## monoclinic Sn2Pt7Ba3 in #12, neutral v_Ba center (20-fold site), 36-atom cell, from the pure elements
HSE06 results
remark: doubtful: it includes the strain energy of another functional's geometry
defect formation energy: 1.47 eV

## YSc4AlN6 in Cm, neutral Y-on-Sc antisite (site 2 of 4), 24-atom cell, from the pure elements
HSE06 results
remark: doubtful: it includes the strain energy of another functional's geometry
defect formation energy: 1.10 eV